Calculated properties

| crystal | case | method | remark | ¹⁷O quadrupole coupling C_Q (eQV_zz/h) [MHz] |
|---|---|---|---|---|
| amorphous InGaZnO4 quenched at 270 K/ps | O atom (bonded to 1 In and 2 Ga; 2.51 Å from the defect) at interstitial H (charge +1; as a hydroxyl; nearest metals Ga at 2.3 Å, In at 2.5 Å, Ga at 2.5 Å, Zn at 2.6 Å and Ga at 2.7 Å) | HSE06 on r²SCAN geometries | such values missed their lab check; a learned potential made the glass | 5.74 |